Computed values

SrNi$_2$Al$_9$ (P6/mmm, no. 191), substitutional Cu on the Ni site (CuNi), 1 in 12 by DFT-LDA -> density of states within about 0.4 eV of the Fermi energy 0.355 states/eV per atom
Ni3CuAl2 (Cmmm), (100) surface, 6.9 Å film by hybrid DFT (HSE06) -> density of states within about 0.2 eV of the Fermi energy 0.467 states/eV per atom
MnCu3N (Pm-3m) by HSE12s -> computed band-gap energy 0.00 eV
Sc$_3$Ir$_2$Zn (P4/mmm, no. 123) by hybrid DFT (HSE06) (remark: doubtful: it includes the strain energy of another functional's geometry) -> heat of formation -0.97 eV/atom
SrCu$_2$AsSb (P4/nmm, no. 129) by SevenNet-0 (machine-learned potential) (remark: without LO-TO splitting) -> highest phonon wavenumber at q = 0 (without LO–TO splitting) 179 cm^-1
SrBi2Al2O7 (R32), Sn substituting for Bi, 1 in 8 by optB88-vdW -> total magnetization of the cell 1 μB, maximum atom-resolved spin moment 0.466 μB
Bi$_4$As$_3$ (R$\bar{3}$m, no. 166), neutral As self-interstitial (As$_\text{i}$), 28-atom cell by DFT (r2SCAN) -> max. displacement of host atoms 0.825 Å
Ag$_2$CdP$_2$S$_6$, neutral P-on-Ag antisite (PAg) in a sheet, 33-atom cell, from the pure elements by DFT (r2SCAN) -> E$_{form}$ 2.52 eV
Ca$_2$Ga$_3$Al (Cm, no. 8), (010) surface plane, 9.0 Å film by r2SCAN+D3(BJ) -> density of states within about 0.2 eV of the Fermi energy 0.497 states/eV per atom
Sr$_3$Pd$_4$Sb$_4$ (Pmmm, no. 47), neutral Sr vacancy (VSr) (12-fold site), 33-atom cell by DFT (PBEsol) -> density of states within about 0.4 eV of the Fermi energy 0.400 states/eV per atom
FrRb2TaTe4 (I-42m), (001) surface, 9.2 Å film by DFT (PBEsol) -> E$_{surf}$ 0.13 J/m^2
BaSrMgPd (R3m, no. 160), (11$\bar{2}$0) surface plane, 4.6 Å film by hybrid DFT (HSE06) (remark: doubtful: it includes the strain energy of another functional's geometry) -> E$_{surf}$ 0.36 J/m^2
Hf$_3$ZrSe$_4$H$_8$ (R3m, no. 160) by PET-OMAD-S (machine-learned potential) -> K$_0$ 130 GPa
BaRuSbO$_6$ (P312, no. 149), neutral O vacancy (VO), 27-atom cell by DFT (r2SCAN) -> total magnetization of the cell 6.999 μB, maximum atom-resolved spin moment 1.873 μB
C11b Cr2Al (I4/mmm), Zr substituting for Cr, 1 in 18 by r2SCAN-L -> density of states within about 0.4 eV of the Fermi energy 0.790 states/eV per atom
YFeF6 (Fm-3m) by N12 (remark: doubtful: it includes the strain energy of another functional's geometry) -> heat of formation -3.14 eV/atom
hexagonal Gd$_2$O$_3$ (P$\bar{3}$m1, no. 164), substitutional Ti on the Gd site (TiGd), 1 in 12 by DFT (PBEsol) -> total magnetization of the cell 76 μB, maximum atom-resolved spin moment 6.751 μB
TiIr2In (P4/mmm), (110) surface, 4.2 Å film by PBEsol+DMFT -> largest long-lived d-shell local moment in the paramagnetic state 0.082 μB, largest equal-time local magnetic moment of any d shell 1.519 μB, quasiparticle mass renormalization 1.023
USeO$_5$ (P2$_1$/m, no. 11), substitutional N on the O site (NO) (site 1 of 3), 1 in 20 by LDA+U -> total magnetization of the cell 1 μB, maximum atom-resolved spin moment 0.560 μB
In2Ga3N5 (Cm), neutral N interstitial, 30-atom cell by DFT (r2SCAN) -> max. displacement of host atoms 0.761 Å
MgGa$_2$SnO$_6$ (R3, no. 146), neutral Mg vacancy (VMg), 40-atom cell by SCAN -> computed largest eigenvalue gap in the neighborhood of the Fermi level 2.495 eV, computed energy separation between the highest filled and lowest empty states 0.187 eV
Pd2Cu7Sn3 (Imm2) by DFT (r2SCAN) -> density of states within about 0.4 eV of the Fermi energy 0.297 states/eV per atom
Ba$_3$In$_2$Ge$_4$ (C2/m, no. 12), substitutional Ga on the Ge site (GaGe) (next to 3 In), 1 in 12 by SevenNet-l3i5 (machine-learned potential) -> substitution energy E$_{sub}$ 0.11 eV
antiferroelectric KCN, (001) surface plane, 5.3 Å film by r2SCAN+rVV10 -> ionization potential (IP) 6.64 eV